Task: estimate the r2SCAN+D3(BJ) result for Na₃CsCl₄ (Pm-3m, No. 221) (remark: doubtful: it includes the strain energy of another functional's geometry).
Answer: ΔH_mix relative to NaCl (Fm-3m) and CsCl (Fm-3m) 203.2 meV per atom